First-principles data

With r²SCAN+rVV10, we obtain for the reaction Si-O + HCl → Si-Cl + H-O of one molecule with one Si-O bond in low-density amorphous SiO2 network (mean over 3 typical bonds) (remark: this method missed its lab check on reaction energies; the glass is a bond-switching model) an energy of reaction from the separated gas molecule and glass, negative when energetically favored of 0.94 eV.
With HSE06-D3(BJ)//r²SCAN+rVV10, we obtain for the reaction H* + H* → H2(g) (recombinative desorption) at two bonded surface atoms (Ga-H and P-H) on GaP(110) slab, otherwise clean (1.25 nm² cell) (remark: not checked against measurements) a reaction energy to the separated products of 0.54 eV.
With rev-vdW-DF2, we obtain for the reaction OCCHCO* → CHCO* + CO* on Rh(100) (remark: not checked against measurements) a reaction energy with each species adsorbed separately of -0.97 eV.
Calculations on the etch step (*F)(*O)2(*OH)GaF2 → the surface without it + GaF3(g) (GaF3 leaving; once the site has reacted with 3 HF) on clean β-Ga2O3(010) surface (1.37 nm² cell) with r²SCAN+rVV10 (remark: not checked against measurements; it's only for a move to another site; the surface is metastable, as it has a lower form) yield a ΔE to the adsorbed products, before desorption of 0.83 eV.